formula	case	functional	remark	log10 of the uptake rate on oxidised Mo over that on SiO2 (150 °C)	log10 of the uptake rate on oxidised Mo over that on SiO2 (250 °C)	log10 of the uptake rate on oxidised Mo over that on SiO2 (350 °C)
model Mo native-oxide surface (amorphous MoO3, 4.1 OH sites/nm²) with respect to amorphous SiO2 (4.1 OH sites/nm²)	initial uptake of (cyclopentadienyl)tris(dimethylamido)hafnium with no inhibitor, precursor pressure of 10 Pa	transition-state theory on optB88-vdW//r2SCAN+rVV10 (no better than guessing on published processes)	r2SCAN+rVV10 missed its lab check on sticking probabilities; first steps on ideal surfaces, not a film's selectivity; one patch of a glass that a learned potential made; the slab has a lower form; this approach missed its lab check on selectivity; uptake on oxidised Mo may be too high	0.0	0.0	0.0